Simulation summary

Calculations on an O vacancy near the interface of amorphous SiO2 on amorphous InGaZnO4 (model 2) (1.8 Å into the amorphous SiO2 from interface 1, total charge 0, reaction: Si-Si + H2O → Si-OH + H-Si) with DFT (r2SCAN) (remark: one path at one site in one model; the bonds that change differ from those named; may include a change elsewhere in the stack; more than one step, with one saddle converged; not checked against measurements) yield an apparent activation energy relative to the separated neutral site and gas-phase H2O of -0.10 eV.
Calculations on V_O near the SiO2/Al0.25Ga0.75N interface on the polar faces of Al0.25Ga0.75N (1.0 Å into the amorphous SiO2 from interface 1, the metal face, (0001), of Al0.25Ga0.75N against SiO2, total charge 0, reaction: the O vacancy + H2 → 2 H on its cations) with r2SCAN+rVV10 + transition-state theory with a kT/h prefactor (remark: one path at one site in one model; the reactants have a lower arrangement; not checked against measurements) yield a base-10 logarithm of the zero-point-corrected forward rate in s⁻¹ at 125 °C of 8.3 and a base-10 logarithm of the zero-point-corrected forward rate in s⁻¹ at 400 °C of 10.4.
Calculations on H2O adsorbed on a full inhibitor layer of aniline (bound by aniline → C6H6N* + ½ H2; 2.0 per nm²) on bare W(110) (1.48 nm² cell, gas at 10 Pa) with transition-state theory on r2SCAN+rVV10 (remark: this method missed its lab check on layers' densities and losses; includes a rearrangement of the surface) yield a common logarithm of the fraction of sites occupied by the intact molecule at equilibrium at 250 °C, disregarding reactions of -4.4.
With DFT (r2SCAN), we obtain for a Ga atom (bonded to 6 O; 2.82 Å from the defect) at interstitial H (charge +1; as a hydroxyl; nearest metals Ga at 2.3 Å, Ga at 2.4 Å, Ga at 2.5 Å, Ga at 2.8 Å and Ga at 3.4 Å) in amorphous indium-gallium oxide (1:5 In:Ga) (remark: not checked against measurements; a learned potential made the glass; includes a lasting rearrangement of the glass; without the cell's charged background, about 0.2 eV higher per unit of positive charge; with the core hole its sign may differ) an initial-state Ga 1s core-level shift (CLS) from the mean Ga binding energy in the defect-free film of -0.39 eV and an initial-state ΔBE(Ga 1s) vs. the same atom without the defect of 0.02 eV.
Calculations on polar orthorhombic (Pca21) Hf0.5Zr0.5O2 with Lu on 6.25% of the cation sites and compensating vacancies on 1.56% of the O sites (single-domain (001) epitaxial film at 0% in-plane biaxial strain, single Hf15Zr15Lu2O63 SQS, 1 ∥ long axis, 3 ∥ polarization defined relative to the fluorite phase) with DFT (r2SCAN) (remark: not checked against measurements) yield an e33 of -1.18 C m⁻², an e31 of -1.50 C m⁻², an e32 of -1.48 C m⁻², an e15 of -0.23 C m⁻² and an e24 of 0.65 C m⁻².
With optB88-vdW on rev-vdW-DF2 geometries, we obtain for an ordered monolayer of the phosphonic acid C8H19O3P (R-PO(OH)2 → RPO3H* + ½ H2, R = octyl) on bare Ir(111) (remark: not checked against measurements; a thicker slab probably binds a little more strongly; a small difference, which magnifies errors) a differential reaction energy per molecule from 3.93 to 4.49 molecules/nm² (negative = favorable) of -1.6 eV and a differential reaction energy per molecule from 4.49 to 5.24 molecules/nm² (negative = favorable) of -2.0 eV.
With RPBE-D3//r2SCAN+rVV10, we obtain for ZrCp(NMe2)3 adsorbed on bare α-Al2O3(0001) (coverage 0.73 per nm², intact) (remark: not checked against measurements; partly dissociated, with a bond stretched by over 18%; at best metastable, as a reacted form is lower in r2SCAN+rVV10) an adsorption energy (negative if bound) of -3.90 eV.
With r2SCAN-D4//rev-vdW-DF2, we obtain for the sublimation of 2 mol of solid VF5 to 1 mol of gaseous V2F10 (chain structure, space group Pnma, 8 formula units per primitive cell) (remark: the same calculation in rev-vdW-DF2 missed its lab check on differences between like compounds) a sublimation energy at 0 K without ZPE of 69.3 kJ mol⁻¹ and an enthalpy of sublimation at 298 K, estimated as the static sublimation energy minus 2RT of 64.3 kJ mol⁻¹.
Calculations on the reaction Ru(dmpd)2 → C14H21Ru* + H* (by C-H scission, on the surface's metal atoms; Ru(dmpd)2 = bis(2,4-dimethylpentadienyl)ruthenium) on bare cubic TaN(100), distorted (1.54 nm² cell) with optB88-vdW//r2SCAN+rVV10 (remark: r2SCAN+rVV10 missed its lab check on barriers; its electronic state is in doubt; other bonds change too; the ideal slab's distortion is peculiar to this cell) yield a ΔETS (vs. separated reactants) of -3.95 eV.
Calculations on an O atom (neighbours In at 2.07 Å (which has 6 O), In at 2.15 Å (6 O), In at 2.26 Å (6 O)) in amorphous In-Ga oxide (In:Ga = 3:1) (defect-free, quenched sample 2, 1 eV broadening, energy scale calibrated to ZnO's measured peak) with LAK with a full core hole on r2SCAN geometries (remark: such values missed their lab check; a learned potential made the glass) yield an O K-edge XANES onset energy at σ = 0.25 Mb of 531.10 eV, an O K-edge absorption centroid position in the 528–548 eV window of 538.05 eV, a 1st peak energy in O K-XANES (of 3 peaks) of 533.0 eV, an absorption peak position E_peak at the O K edge (peak 2 of 3) of 537.6 eV and an O K-edge absorption peak energy (3rd of 3 peaks) of 544.4 eV.
Calculations on a surface O atom (bonded to H and Hf, and to Hf of the adsorbate; 1.5 Å below the adsorbate-free surface's top heavy atom) beside the adsorbed product of the step O-H* + HfCl4 → O-HfCl3* + HCl on amorphous HfO2 with 6.7 OH groups/nm² (adsorbed at a surface density of 0.84 × 10¹⁴ per cm²) with r2SCAN ΔSCF on r2SCAN+rVV10 geometries (remark: its lab check passed, but had no case like this; one small patch, and a learned potential made the glass; the product may have lower forms) yield a BE(O 1s) relative to E_vac of the surface prior to adsorption (single-line experimental calibration) of 536.65 eV, an O 1s CLS relative to the substrate component of 2.30 eV, an initial-state term of ΔEB(O 1s) relative to the substrate line of 1.28 eV and a final-state relaxation term in BE(O 1s) − BE(substrate O 1s) of 1.02 eV.
With PBEsol (partly with r2SCAN force constants) + T-matrix and Boltzmann transport, we obtain for an oxygen interstitial defect (O_i) in beta-Si3N4 [P63/m] (neutral, defect concentration 1 × 10²⁰ cm⁻³) (remark: the same calculation in r2SCAN missed its lab check; this method makes the pure crystal's conductivity far too high) an average phonon-defect scattering rate at 2 THz due to force-constant changes only of 0.18 ns⁻¹, an average phonon-defect scattering rate at 3 THz due to force-constant changes only of 2.6 ns⁻¹, an average phonon-defect scattering rate at 4 THz due to force-constant changes only of 2.3 ns⁻¹, an average phonon-defect scattering rate at 6 THz due to force-constant changes only of 20 ns⁻¹, an average phonon-defect scattering rate at 8 THz due to force-constant changes only of 54 ns⁻¹ and an average phonon-defect scattering rate at 12 THz due to force-constant changes only of 50 ns⁻¹.
With PBE0-D3(BJ) on r2SCAN+rVV10 geometries, we obtain for one CH4 molecule in low-density SiO2 glass (at one supercell's bottleneck, ringed by 10 Si and 10 O atoms and centred 2.07 Å from the nearest atom of the empty host, with a closest H–O contact of 2.31 Å) (remark: not checked against measurements; the glass is a bond-switching model) an overall permeation barrier along the optimal minimum-energy path (MEP) through the glass, referenced to the isolated gas species of 0.87 eV and a diffusion energy barrier ΔE_diff (top of the easiest pathway through the glass, with the lowest-energy site as zero) of 1.17 eV.
With DFT (r2SCAN), we obtain for monoclinic (P21/c) ZrO2 with Ge on 6.25% of the cation sites (stress-free, one quasi-random Zr30Ge2O64 cell) (remark: not checked against measurements) a calculated band gap Eg (counting any defect levels) of 4.10 eV.
Calculations on the reaction Si2H6(g) → Si2H5* + H* (dissociative adsorption; Si2H5 goes to the Ge atom and H to the Si atom) at the two atoms of one dimer (bare Si and bare Ge) on H-terminated Si(001)-(2×1) except at the reaction site (lateral cell area of 2.36 nm²) with ωB97M-V//r2SCAN+rVV10 with a CCSD(T) cluster correction (remark: not checked against measurements) yield a binding energy before reaction (negative if bound) of -0.54 eV and an overall reaction energy, from the separated reactants to the product of -2.43 eV.
With LAK on r2SCAN geometries, we obtain for an In atom (neighbours O at 2.14, 2.15, 2.16, 2.18, 2.18 and 2.24 Å; nearest metal Ga at 3.04 Å; 4.72 Å from the defect) at an O vacancy (charge +1; the missing O was bonded to 2 In and 1 Ga; nearest metals Ga at 1.7 Å, In at 1.9 Å, In at 2.7 Å, Ga at 3.1 Å and Ga at 3.2 Å) in amorphous indium-gallium oxide (1:1 In:Ga) (remark: not checked against measurements; a learned potential made the glass; the isotropic part lacks core polarization; this form is never the stable one in HSE06) a ¹¹⁵In isotropic hyperfine coupling constant of 60.7 MHz, a smallest-magnitude principal value of the ¹¹⁵In hyperfine tensor of 57.5 MHz, a ¹¹⁵In HFCC (intermediate-magnitude principal component) of 57.6 MHz and a ¹¹⁵In A-tensor principal value (largest by absolute value) of 67.1 MHz.
With harmonic transition-state theory on r2SCAN+rVV10//rev-vdW-DF2, we obtain for the reaction CHCCHCCF2* → CCCHCCF2* + H* on Al-terminated θ-CuAl2(001) (remark: the same calculation in rev-vdW-DF2 missed its lab check on barriers) a base-10 logarithm of the forward reaction rate constant in s⁻¹ at 200 °C of -0.1, a base-10 logarithm of the forward reaction rate constant in s⁻¹ at 300 °C of 2.2, a base-10 logarithm of the forward reaction rate constant in s⁻¹ at 400 °C of 3.9, a log10 of the backward rate constant in site⁻¹ s⁻¹ at 300 °C and unit coverages of 5.6 and a log₁₀ of the surface reaction probability per collision from the gas phase at 300 °C of 0.0.
With r2SCAN molecular dynamics, we obtain for one impact of a neutral 25 eV Ar atom on bare Ru(0001) surface (normal impact on a slab at 0 K, aimed 0.1 Å off center in the widest gap between top atoms, with top Ru atoms 1.46 and 1.58 Å off the incident axis, signed depth from the topmost host atom, negative outward) (remark: one trajectory, not a mean) a rise in potential energy 1.2 fs into the simulation of -0.03 eV, a rise in potential energy 7.1 fs into the simulation of 0.01 eV, a rise in potential energy 13 fs into the simulation of 0.35 eV, a rise in potential energy 19 fs into the simulation of 1.76 eV, a rise in potential energy 25.4 fs into the simulation of 6.53 eV and a rise in potential energy 31.5 fs into the simulation of 14.82 eV.
With optB88-vdW//rev-vdW-DF2, we obtain for the reaction MoH2Cp2(g) + 7 CH3OH(g) → Mo(s) + 7 CO(g) + 10 CH4(g) (remark: this method missed its lab check, putting depositions too far uphill) an E_elec(products) − E_elec(reactants) of -1.41 eV, a reaction free energy at 200 °C with each gas at 1 bar of -8.27 eV, a reaction free energy at 300 °C with each gas at 1 bar of -9.52 eV and a reaction free energy at 400 °C with each gas at 1 bar of -10.76 eV.
With DD-PBE0 on HSE06 geometries, we obtain for a substitutional lithium impurity at the zinc site adjacent to a substitutional silicon impurity at the gallium site (Li_Zn–Si_Ga) in InGaZnO4 [P2/m] (Ga and Zn ordered in rows, charge +1, spin 1/2, about C1 symmetry, nucleus: Si with 4 O at 1.64 to 1.68 Å, part of the defect, 5.08 Å from the atom with the most spin) a spin density integrated over the atom's Voronoi cell of 0.000 electrons.
Calculations on B(OH)⁺ → B⁺ + OH (gas phase) with ωB97M-V//ωB97X-D3(BJ) (remark: not checked against measurements) yield a dissociation energy (T = 0 K) of 5.36 eV.
Calculations on an isolated pair of neutral Sc and Zr atoms (lowest electronic state found, head-on collision, by centre-of-mass energy) with scalar-relativistic MP2 (remark: not checked against measurements) yield a r_min at 30 eV of 1.310 Å, a r_min at 100 eV of 1.046 Å, a r_min at 300 eV of 0.810 Å and a r_min at 1000 eV of 0.569 Å.
Calculations on Se-site Hf in free-standing 2H-WSe2 single layer with dielectric-dependent range-separated hybrid r2SCAN (remark: such values missed their lab check) yield a transition level ε(+/0) measured from the VBM of 0.44 eV, a transition level ε(+/0) measured down from the CBM of 2.13 eV and an ε(+1/0) vs. vacuum of -5.32 eV.
Calculations on TiI4* + SiH3* -> TiI3* + SiH3I* on Si-terminated C54-TiSi2 (111) with rev-vdW-DF2 (remark: this method missed its lab check) yield an activation barrier from reactants adsorbed at infinite separation of 0.47 eV.
With ωB97X-D3(BJ), we obtain for the product complex of the gas-phase protolysis Mo(N(CH3)2)4 + CH3OH → Mo(N(CH3)2)3(CH3O) + HN(CH3)2 (singlet) a ΔS(298 K, 1 bar) relative to separated reactants of -163.8 J/(mol K) and a total Hirshfeld charge of the reactant 1 fragment of 0.15 e.
Calculations on the gas-phase dissociation SnCl3(NEtMe) → SnCl3 + NEtMe with ωB97M-V//ωB97X-D3(BJ) (remark: not checked against measurements) yield a BDE at 0 K of 2.49 eV.
With DFT (r2SCAN), we obtain for a substitutional carbon impurity at the arsenic site adjacent to a hydrogen interstitial defect (C_As–H_i) in B3 AlAs (most stable configuration of each charge state) (remark: not checked against measurements) a defect relaxation volume for q = 0 of -13.7 Å3, a slope of the defect formation energy versus biaxial strain in the (001) plane (tensile positive) for charge state 0 of 68 meV/%, a strain derivative of the defect formation energy for uniaxial stress along [110] (tensile strain positive), charge state 0, minimum over defect orientations of 9 meV/% and a highest slope of formation energy vs. tensile strain among defect orientations, uniaxial stress along [110], charge 0 of 58 meV/%.
With ωB97M-V/SMD//B3LYP-D4 with no outer waters and a literature proton hydration energy, we obtain for the aqueous half-reaction [Cu(C2H3N3)(H2O)5]²⁺ + e⁻ ⇌ [Cu(C2H3N3)(H2O)2]⁺ + 3 H2O (ligand, in any protonation state: 1,2,4-triazole) (remark: this method missed its lab check; the method's mean absolute error on like measurements is 0.49 V) a standard reduction potential vs. SHE of 0.84 V.
With r2SCAN+rVV10, we obtain for butanal adsorbed on Cu2O(100) with 5.6 bridging OH per nm² (a model of copper's native oxide) (1.43 nm² cell) a nearest-neighbor distance from the molecule's O to surface H of 1.79 Å and a Q_Bader(adsorbate) of -0.01 e.
Calculations on a regular Hf-O bond near the interface of amorphous HfO2 on amorphous SiO2 (2.1 Å into the amorphous HfO2 from interface 1, total charge 0, reaction: among the atoms of Hf-O + H2O, a step that breaks Hf-O, Hf-O, Hf-O and O-H and forms Hf-O, Hf-O, Hf-O, Hf-O, Hf-O and O-H) with RPBE (remark: one path at one site in one model; not checked against measurements) yield an energy of the initial state with respect to the neutral site plus free H2O of 0.54 eV and a final-state energy, EFS, with the bare neutral site and H2O in the gas phase as the energy zero of 2.12 eV.
Calculations on Tc on Ga's site in β-Ga2O3 [C2/m] (in its lowest form at each charge) with DD-r2SCAN (remark: the supercell may bias an open shell's anisotropy; not checked against measurements) yield a lowest of the three principal elastic dipole components, charge +1, Fermi level pinned to the VBM (positive = lattice dilation) of 3.7 eV, a second-largest principal value of the elastic dipole tensor Pij at q = +1 with the Fermi level at the valence band edge (positive sign for expansion) of 5.4 eV and a largest elastic dipole eigenvalue at charge +1, Fermi energy at the valence-band maximum (positive if the lattice expands) of 5.7 eV.
With B3LYP-D4/C-PCM, we obtain for the first intermediate in the aqueous cleavage of the Si-O bond of Si(OH)3-OSn(OH)3 (a cluster model of a silicate of Sn) by H3PO4 (3 further explicit waters, etchant at 1 mol/L, associative path; at this point: adduct) a Si–O distance to the leaving group of 1.637 Å.